## rutile TiO2 (P42/mnm), (H_i + Va_Ti) complex
r2SCAN results
remark: sensitive to the host's soft mode; the host may rearrange around v_Ti–H_i(0)
metastable ε(0/-) − E_v: 0.47 eV

## 4H-SiC, (F_i + C_i) complex
r2SCAN results
remark: the host may rearrange around C_i–F_i(+3)
metastable ε(3+/2+) − E_v: 0.64 eV

## monoclinic HfO2, Mg_Hf defect
HSE06 results
metastable ε(0/-) − E_v: 1.61 eV
metastable E_c − ε(0/-): 4.08 eV
metastable ε(-/2-) − E_v: 1.03 eV
metastable E_c − ε(-/2-): 4.66 eV

## GaN, (P_N + C_Ga) complex
r2SCAN results
remark: C_Ga–P_N(+5) may not be converged; C_Ga–P_N can rearrange into a lower defect
metastable ε(5+/4+) − E_v: 0.18 eV

## GaP, (Te_P + O_P) complex
HSE06 results
remark: the host may rearrange around O_P–Te_P(0)
metastable ε(+/0) − E_v: 0.55 eV
metastable E_c − ε(+/0): 1.69 eV

## alpha-SnO (P4/nmm), (K_Sn + In_Sn) complex
HSE06 results
metastable ε(0/-) − E_v: 0.19 eV
metastable E_c − ε(0/-): 0.42 eV
metastable ε(-/2-) − E_v: 0.08 eV
metastable E_c − ε(-/2-): 0.53 eV

## cubic Y2O3 (Ia-3), Zr on Y's site next to a vacancy of Y
r2SCAN results
metastable ε(0/-) − E_v: 0.51 eV
metastable ε(-/2-) − E_v: 0.69 eV

## beta-Si3N4 (P63/m), Ge on Si's site next to a vacancy of N
HSE06 results
metastable ε(3+/2+) − E_v: 0.57 eV
metastable E_c − ε(3+/2+): 5.21 eV

## monoclinic ZrO2 (P21/c), (Sc_Zr + Cl_O) complex
r2SCAN results
remark: the host may rearrange around Cl_O–Sc_Zr(+4)
metastable ε(4+/3+) − E_v: -0.42 eV

## GaAs, (O_As + In_Ga) complex
HSE06 results
metastable ε(+/0) − E_v: 1.00 eV
metastable E_c − ε(+/0): 0.35 eV
metastable ε(0/-) − E_v: 0.71 eV
metastable E_c − ε(0/-): 0.64 eV

## sapphire (Al2O3), (Si_Al + Ga_Al) complex
r2SCAN results
remark: some electrons of Ga_Al–Si_Al(-3) may be the host's own
metastable ε(2-/3-) − E_v: 6.19 eV

## zircon-type HfSiO4, (Va_Hf + P_Si) complex
HSE06 results
remark: P_Si–v_Hf can rearrange into a lower defect
metastable ε(0/-) − E_v: 1.31 eV
metastable E_c − ε(0/-): 5.93 eV
metastable ε(-/2-) − E_v: 2.06 eV
metastable E_c − ε(-/2-): 5.18 eV
metastable ε(2-/3-) − E_v: 1.71 eV
metastable E_c − ε(2-/3-): 5.53 eV

## Ge, (P_Ge + Bi_Ge) complex
HSE06 results
metastable ε(2+/+) − E_v: 0.34 eV
metastable E_c − ε(2+/+): 0.41 eV
metastable ε(+/0) − E_v: 0.22 eV
metastable E_c − ε(+/0): 0.53 eV

## monoclinic HfZrO4 (Pc), (Ta_Hf + Al_Hf) complex, alloy in an ordered configuration
r2SCAN results
remark: some electrons of Al_Hf–Ta_Hf(-4) may be the host's own; Al_Hf–Ta_Hf(-4) may not be converged
metastable ε(3-/4-) − E_v: 4.34 eV

## ZnTe (F-43m), Cl on Te's site next to P on Te's site
HSE06 results
remark: the host may rearrange around Cl_Te–P_Te(-2)
metastable ε(-/2-) − E_v: 1.53 eV
metastable E_c − ε(-/2-): 0.70 eV

## zinc-blende InP (F-43m), C on P's site next to a vacancy of In
HSE06 results
remark: C_P–v_In(+3) can rearrange into a lower defect; C_P–v_In can rearrange into a lower defect
metastable ε(3+/2+) − E_v: 0.24 eV
metastable E_c − ε(3+/2+): 1.12 eV

## monoclinic InGaZnO4 (P2/m), (Va_O + Sn_In) complex, alloy in an ordered configuration
HSE06 results
metastable ε(3+/2+) − E_v: 2.36 eV
metastable E_c − ε(3+/2+): 0.62 eV
metastable ε(2+/+) − E_v: 1.91 eV
metastable E_c − ε(2+/+): 1.07 eV

## zinc-blende ZnS, (Va_S + Al_Zn) complex
r2SCAN results
metastable ε(3+/2+) − E_v: 0.57 eV
metastable ε(2+/+) − E_v: 0.52 eV
metastable ε(+/0) − E_v: 2.07 eV
metastable ε(0/-) − E_v: 1.90 eV

## hexagonal La2O3 (P-3m1), (Va_O + Y_La) complex
HSE06 results
metastable ε(0/-) − E_v: 5.08 eV
metastable E_c − ε(0/-): 0.23 eV
metastable ε(-/2-) − E_v: 5.09 eV
metastable E_c − ε(-/2-): 0.22 eV

## quartz (SiO2) (P3221), (Zr_Si + F_O) complex
r2SCAN results
metastable ε(+/0) − E_v: 4.98 eV
metastable ε(0/-) − E_v: 3.80 eV

## beta-Ga2O3, (N_O + Ca_Ga) complex
r2SCAN results
remark: Ca_Ga–N_O(+1) has rearranged away from the named sites; the host may rearrange around Ca_Ga–N_O(+1)
metastable ε(2+/+) − E_v: 0.17 eV
metastable ε(+/0) − E_v: 1.35 eV

## AlN, (N_i + Zr_Al) complex
HSE06 results
metastable ε(0/-) − E_v: 5.38 eV
metastable E_c − ε(0/-): 0.22 eV
metastable ε(-/2-) − E_v: 3.35 eV
metastable E_c − ε(-/2-): 2.25 eV

## alpha-quartz GeO2 (P3121), Si on Ge's site next to a vacancy of O
r2SCAN results
metastable ε(+/0) − E_v: 1.91 eV

## hexagonal BN, (Mg_B + Mg_B) complex
HSE06 results
remark: Mg_B–Mg_B can rearrange into a lower defect
metastable ε(0/-) − E_v: 3.06 eV
metastable E_c − ε(0/-): 2.50 eV
metastable ε(-/2-) − E_v: 2.94 eV
metastable E_c − ε(-/2-): 2.61 eV

## ZnO, (N_O + N_O) complex
PBE0 results
metastable ε(2+/+) − E_v: 2.20 eV